{"compound": "ordered Mg0.6Zn0.4O", "space_group": "R-3m", "system": "under 8 GPa pressure", "method": "PBE+U", "electron effective mass [electron masses]": 0.34}